First-principles data

Crystal, Case, Functional, Principal ¹³C hyperfine value (smallest in size) [MHz], Principal ¹³C hyperfine value (middle in size) [MHz], Principal ¹³C hyperfine value (largest in size) [MHz], Core-polarization part of the isotropic ¹³C hyperfine coupling [MHz]
diamond (carbon), "substitutional silver atom (Ag_C), charge -2, spin 1/2, about Cs symmetry, nucleus: C with 4 C at 1.52 to 1.55 Å, 5.34 Å from the atom with the most spin, mean of 2 alike", DFT-HSE06, 18.1, 18.3, 23.2, -1.25
4H-silicon carbide, "molybdenum dopant on a silicon site (Mo_Si), 4H polytype, charge -1, spin 3/2, on the quasi-cubic site of Si, about Cs symmetry, nucleus: C with 3 Si at 1.85 Å and 1 Mo at 2.09 Å, 2.09 Å from the atom with the most spin", DFT-HSE06, -10.5, -12.1, -12.5, 0.61